Crystal & Space group & System & Method & Computed band-gap energy [eV] \\
\hline
ordered InP$_{0.5}$As$_{0.5}$ & P$\bar{4}$m2 & at p = 2 GPa & optB88-vdW & 0.0 \\
La$_{2}$AuAgAl$_{6}$ & P4mm & ε_[010] = -2%, uniaxial & PBE & 0.0 \\